Calculated properties

| compound | symmetry | system | method | computed widest gap near the Fermi level [eV] | computed gap between filled and empty levels [eV] | net spin moment of the cell [μB] | largest spin moment on one atom [μB] |
|---|---|---|---|---|---|---|---|
| rhombohedral BiAlO3 | R3c | Te substituting for Al, 1 in 8 | DD-RSH-CAM | 1.757 | 1.757 | 1 | 0.177 |